Hg<sub>2</sub>PCl<sub>2</sub> (No. 12); r2SCAN meta-GGA; calculated VBM–CBM gap 2.0 eV